* boron at the coincidence-site-lattice interface between ruthenium (0001) and titanium (0001), one solute atom per 1.01 nm², matched at 16:13 surface cells, rotated by 13.9°, Ti strained by 2.2% and 2.2%: PBEsol (remark: not checked against measurements; an idealized interface, with no sites tried inside the Ti) solute binding energy at the most stable site relative to an interstitial site in bulk Ru, negative if bound -1.71 eV